First-principles data

DFT-LDA run on PdAu7Ag4 (P-1, triclinic), neutral vacant Au site (Va_Au) (site 2 of 4), 24-site supercell, all Δμ = 0 relative to the elemental phases (remark: doubtful: it includes the strain energy of another functional's geometry) finished: E_f = 1.78 eV
r2SCAN+D3(BJ) run on ordered W0.5Mo0.5S2 (P-6m2, hexagonal), neutral H interstitial (H_i), 24-site supercell, all Δμ = 0 relative to the elemental phases finished: E_f = 1.72 eV
GGA-PBEsol run on lanthanum titanium trioxide (R-3c, rhombohedral), neutral He interstitial (He_i), 30-site supercell, all Δμ = 0 relative to the elemental phases finished: E_f = 1.90 eV
MACE-MPA-0 (machine-learned potential) run on Na2ScCrSe4 (P2/m), neutral Na vacancy (site 1 of 2), 32-atom cell, from the pure elements finished: E_f = 1.81 eV